DFT (r2SCAN) run on RbBa3SbO6 [R-3c] finished: quadrupole coupling size (Ba) = 113 MHz, highest NQR line (Ba) = 56.4 MHz, field gradient Vzz (Sb) = 0.57 ×10²¹ V/m², field gradient's asymmetry (Sb) = 0.00, quadrupole coupling size (Sb) = 7.52 MHz, highest NQR line (Sb) = 2.25 MHz
DFT (r2SCAN) run on Ti6VSb [Amm2] finished: net magnetic moment = 0.0 μB per atom
hybrid DFT (HSE06) run on CaPuO2I [P2_1/m] finished: calculated least direct gap = 3.00 eV
r²SCAN+rVV10 run on ScAgBi2 [P4/nmm] finished: plasma frequency = 4.64 eV, rms Fermi velocity = 8.41 ×10⁵ m/s, resistivity times mean free path = 21.4 ×10⁻¹⁶ Ω m², lowest plasma frequency = 3.25 eV, highest plasma frequency = 5.20 eV, resistivity times mean free path along best axis = 18.0 ×10⁻¹⁶ Ω m²
r²SCAN+rVV10 run on AgCN4H4 [P-1] finished: mean Bader charge (Ag) = 0.61 e, mean Bader charge (C) = 0.34 e, mean Bader charge (N) = -0.46 e, mean Bader charge (H) = 0.23 e
DFT (r2SCAN) run on HfIrGe [P-62m] finished: mean Bader charge (Hf) = 1.83 e, mean Bader charge (Ir) = -1.73 e, mean Bader charge (Ge) = -0.09 e
r²SCAN shifted to the HSE06 gap run on TlTiVO6 [P42nm] finished: refractive index at 589 nm (across c) = 3.23, refractive index at 589 nm (along c) = 2.90
DFT (r2SCAN) run on FePt12Ga3 [P4/mmm] finished: net magnetic moment = 0.0 μB per atom
DFT (r2SCAN) run on BaSr15Ca4 [P4/mmm] finished: electrons per atom (filled shells, Ba 5p) = 6.0, band centre from the Fermi level (filled shells, Ba 5p) = -14.72 eV
DFT (r2SCAN) run on Ba5SrAg3 [C2/m] finished: states at the Fermi level = 0.97 per eV per atom
DFT (r2SCAN) run on Mg3Ni2PtIn3 [P-62m] finished: bulk modulus = 88 GPa
DFT (r2SCAN) run on YSc2IrO8 [Cmmm] finished: sizes of spin moments (with spin-orbit coupling, Ir) = 0.67 μB
DFT (r2SCAN) run on ScIn5 [Cmmm] finished: permittivity at 633 nm (ε1) = -23, permittivity at 633 nm (ε2) = 28
DFT (r2SCAN) run on K3LaSi2O7 [P63/mmc] finished: electron mass (in the ab plane) = 0.63 m_e, electron mass (along c) = 0.58 m_e
DFT (r2SCAN) run on TiCrGe [P-62m] finished: volume = 15 Å³ per atom
DFT (r2SCAN) run on ErYMgS4 [Imma] (remark: 4f levels left out) finished: calculated least direct gap = 2.28 eV
DFT (r2SCAN) run on Ti3Ta3Pt2 [Pmm2] finished: elastic constant (C11) = 386 GPa, elastic constant (C12) = 109 GPa, elastic constant (C13) = 106 GPa, elastic constant (C22) = 422 GPa, elastic constant (C23) = 113 GPa, elastic constant (C33) = 403 GPa
DFT (r2SCAN) run on BiTa7O19 [P6_322] finished: mean electron effective mass = 2.80 electron masses
DFT (r2SCAN) run on Sc5Mg4Rh [P4/mmm] finished: hydrostatic bulk modulus = 53.6 GPa
r²SCAN shifted to the HSE06 gap run on La2(CN2)NBr [Cmmm] finished: onset of direct absorption at 1 per μm = 3.44 eV, calculated onset above band gap = 0.80 eV, onset of direct absorption at 10 per μm = 4.25 eV, direct absorption at 589 nm = 0.00 per μm, efficiency of an ideal solar cell 0.5 μm thick by direct absorption = 1.1 %
r²SCAN+rVV10 run on LiTl3Br4 [Pmn2_1] finished: formation energy = -1.1 eV per atom
r²SCAN+rVV10 run on Tl3TbAc2Te6 [C2/m] finished: volume = 38 Å³ per atom
DFT (r2SCAN) run on Ti4Ir5Zn [P4/mmm] finished: formation energy = -0.8 eV per atom
DFT (r2SCAN) run on TiAgB [R3m] finished: elastic constant (C11) = 306 GPa, elastic constant (C12) = 67.6 GPa, elastic constant (C13) = 73.8 GPa, elastic constant (C33) = 218 GPa, elastic constant (C44) = 39.9 GPa, elastic constant (C14) = 2.7 GPa
r²SCAN+rVV10 run on C32H28Cl4CuN6O2 [P-1] finished: hole mass (at 13° from [110]) = 7.5 m_e, hole mass (at 22° from [1−10]) = 12 m_e
r²SCAN+rVV10 run on Cs2Tl3InBr6 [C2/m] finished: hole mass (along c) = 0.55 m_e, hole mass (along b) = 0.57 m_e, hole mass (normal to the bc plane) = 22 m_e
DFT (r2SCAN) run on Sr2ZrTaO6 [C2/m] finished: field gradient Vzz (Sr) = -2.95 ×10²¹ V/m², field gradient's asymmetry (Sr) = 0.44, quadrupole coupling size (Sr) = 21.8 MHz, highest NQR line (Sr) = 3.57 MHz, field gradient Vzz (Zr) = -1.09 ×10²¹ V/m², field gradient's asymmetry (Zr) = 0.56
DFT (r2SCAN) run on Zr6PtZn5 [Immm] finished: net spin moment (with spin-orbit coupling) = 0.67 μB per formula unit
GW (G0W0@r²SCAN) run on ZnSnF6 [R-3] finished: calculated least direct gap = 8.42 eV, quasiparticle weight at valence top = 0.81, quasiparticle weight at conduction bottom = 0.87, calculated band gap with spin-orbit coupling = 8.41 eV, calculated least direct gap with spin-orbit coupling = 8.41 eV
DFT (r2SCAN) run on CaAuF6 [P-1] finished: energy above hull = 67 meV/atom, cohesive energy = 3.58 eV/atom, density = 5.18 g/cm³, formation energy with spin-orbit coupling = -2.255 eV/atom
DFT (r2SCAN) run on La3IrGa3Ge2 [P-62m] finished: states at the Fermi level per eV per atom of its element (Ge 4p) = 0.093
r²SCAN+rVV10 run on Tl2Ba3I8 [C2/m] finished: nearest neighbours (Tl–I) = 3.32 Å, nearest neighbours (Ba–I) = 3.40 Å